Task: estimate the HISS result for BaAuZn3 [I4mm] (remark: doubtful: it relaxed to a cell whose proportions differ from the given one's by over 8%; without LO-TO splitting).
Answer: top zone-centre optical mode 148 cm-1

Task: estimate the r2SCAN meta-GGA result for Hf2RuN3 [Immm] (remark: without LO-TO splitting).
Answer: top zone-centre optical mode 609 cm-1

Task: estimate the DFT (PBEsol) result for Ti3W2 [R-3m] (remark: without LO-TO splitting).
Answer: top zone-centre optical mode 251 cm-1

Q: What does HISS give for RbBrF2 [P6_3/mmc] (-2% biaxial strain in the (0001) plane) (remark: without LO-TO splitting)?
A: The top zone-centre optical mode is 522 cm-1.

Task: estimate the r2SCAN+rVV10 result for ordered GeS0.5SeTe0.5 [P3m1] (remark: without LO-TO splitting).
Answer: top zone-centre optical mode 349 cm-1

Task: estimate the PET-OMat-S (machine-learned potential) result for In5AlAs6 [P-4m2] (remark: without LO-TO splitting).
Answer: top zone-centre optical mode 328 cm-1

Q: What does r2SCAN meta-GGA give for Ga2AlBP4 [R3m] (-2.25% biaxial strain in the (11-20) plane) (remark: without LO-TO splitting)?
A: The top zone-centre optical mode is 755 cm-1.

Q: What does PBEsol+D3(BJ) give for α-MgCl2 [R-3m] (+5.4% shear strain between [1-100] and [11-20]) (remark: without LO-TO splitting)?
A: The top zone-centre optical mode is 359 cm-1.

Task: estimate the HSE06+D3(BJ) result for WNbS2Se2 [P-6m2] (on the lattice of WVS2Se2) (remark: without LO-TO splitting).
Answer: top zone-centre optical mode 452 cm-1

Task: estimate the HSE06+D3(BJ) result for tetradymite-type Hf2PTe2 [R-3m] (remark: without LO-TO splitting).
Answer: top zone-centre optical mode 369 cm-1

Q: What does HSE06 hybrid DFT give for GdCuO2 [P6_3/mmc] (-2% biaxial strain in the (0001) plane) (remark: without LO-TO splitting)?
A: The top zone-centre optical mode is 726 cm-1.

Q: What does r2SCAN meta-GGA give for B4P2AsSb [P-4m2] (remark: without LO-TO splitting)?
A: The top zone-centre optical mode is 753 cm-1.